Computed values

Formula; Space group; Functional; Lowest optical phonon at the zone centre (negative if imaginary) [cm⁻¹]
AgGaSTe; Cc; HSE06; 35.93